First-principles data

When a 2D slab of antimony(III) telluride in R3̄m, rhombohedral (2-layer) is calculated with HSE06+D3(BJ), the VBM depth below vacuum is 4.87 eV. We ran DFT-PBEsol on the (001) surface of rock-salt SnSe in Fm-3m (8.9 Å film) and found that its surface energy γ is 0.29 J m⁻². We ran DFT (r2SCAN) on the (101̄0) face of hexagonal nickel selenide (9.5 Å slab) and found that its surface energy γ is 0.53 J m⁻². When SnGe2SeTe2 in Cm is calculated with DFT (r2SCAN) (remark: doubtful: it includes the strain energy of another functional's geometry), the formation energy from the elements is -0.12 eV per atom. When a neutral Mn vacancy in MnSe in R-3m (28-atom cell, Se-rich) is calculated with TPSS (remark: doubtful: it includes the strain energy of another functional's geometry), the formation energy E_f is 0.05 eV. We ran DFT-PBEsol on ordered Si₀.₂₅Ge₀.₇₅O₂ in P2, monoclinic and found that its cell volume per atom is 8.8 Å^3/atom. When the neutral Ti_{Ga} defect in Hf₃Ti₂Ga₃ in P6₃/mcm, hexagonal (32-atom supercell, referenced to the pure elements) is calculated with DFT (r2SCAN) (remark: doubtful: it includes the strain energy of another functional's geometry), the formation energy E_f is 1.99 eV. We ran r2SCAN+D3(BJ) on PAsO₄ in Pnma, orthorhombic and found that its me* is 1.18 mₑ. When HfTiN2 in Pmmn is calculated with PW91, the computed band-gap energy is 0.00 eV. When the N_{O} defect (site 6 of 6) in ordered Hf₀.₇₅Zr₀.₂₅O₂ in Pmm2, orthorhombic (1 of 16 replaced) is calculated with DFT-PBE, the substitutional energy is 5.56 eV. We ran DFT-PBEsol on a 2D slab of Sn₂ReWS₈ and found that its computed band-gap energy is 0.00 eV. We ran r2SCAN+D3(BJ) on the (100) face of Cd₃SSe₂ in I4̄m2, tetragonal (8.6 Å slab) and found that its computed minimum direct band gap is 1.831 eV. When the (010) face of Cs₃Rb₃Cl₃IBr₂ in Cmm2, orthorhombic (8.7 Å slab) is calculated with DFT-PBE (remark: doubtful: it includes the strain energy of another functional's geometry), the surface energy γ is 0.19 J m⁻². When the Ge_{B} defect in BAl₃As₄ in Amm2, orthorhombic (1 of 4 replaced) is calculated with DFT-PBEsol, the lattice parameter a is 3.918 Å, the unit cell dimension b is 7.813 Å, the lattice constant c is 11.06 Å, the average distance from the dopant site to its 4 nearest neighbors is 2.578 Å and the relative change in volume per atom is 3.146 %. When a neutral Pd vacancy in LiPdGa2 in Fm-3m (32-atom cell) is calculated with SCAN, the average DOS within approximately ±0.4 eV of the Fermi level is 0.245 states/eV per atom. In the lab, HfO2 (phase not stated) shows a band gap of 5.6 eV (approximate, gate dielectric). When the F_{O} defect in hafnia in P4₂/nmc, tetragonal (6.25% F-doped, under -3% (001) epitaxial strain) is calculated with DFT-PBEsol (remark: doubtful: the moment doesn't fit the electron count, so bands are partly filled on this k-mesh), the computed widest band gap in the vicinity of the Fermi level is 4.200 eV and the computed ε(lowest unoccupied) − ε(highest occupied) is 0.000 eV. When the (010) surface of Ta2O5 in Cmmm (6.5 Å film) is calculated with DFT-PBEsol, the VBM depth below vacuum is 5.65 eV. We ran DFT-PBEsol on ordered Ga₀.₂₅Al₀.₇₅P₀.₂₅Sb₀.₇₅ in Cm, monoclinic (remark: without LO-TO splitting) and found that its maximum zone-center phonon frequency (no LO-TO splitting) is 403 cm⁻¹. We ran DFT-PBEsol on TlAg in Pm3̄m, cubic and found that its shear modulus (VRH average) is 2.87 GPa, its VRH Young's modulus is 8.47 GPa and its Poisson's ratio (Hill) is 0.476. When a sheet of HfTiSe2Te2 in Pm (1 layer) is calculated with r2SCAN+rVV10 (remark: doubtful), the work function Φ is 5.00 eV. When the In_{Si} defect in ordered Si₀.₅Ge₀.₅ in Pmma, orthorhombic (1 of 16 replaced) is calculated with DFT (r2SCAN), the lattice parameter a is 3.952 Å, the unit cell dimension b is 3.947 Å, the lattice constant c is 5.574 Å, the average distance from the dopant site to its 4 nearest neighbors is 2.553 Å and the relative change in volume per atom is 1.890 %. When ordered CdSi₀.₅Ge₀.₅O₃ in R3̄, rhombohedral is calculated with DFT-PBE, the cell volume per atom is 10.3 Å^3/atom. We ran DFT (r2SCAN) on As substituting for Ge (site 4 of 5) in PbGe7 in Pmm2 (1 in 28) and found that its substitutional energy is 0.20 eV. We ran WC on the (111) face of nickel (4.0 Å slab) and found that its magnetic moment per atom is 0.72 Bohr magnetons per atom.